Calculated properties

Task: estimate the BEEF-vdW result for orthorhombic Al3GaMg2Pt4 (space group #25) (remark: doubtful: it includes the strain energy of another functional's geometry).
Answer: MgPt2Ga2–MgPt2Al2 mixing energy (Pmmn endmembers as reference) -0.926 meV atom⁻¹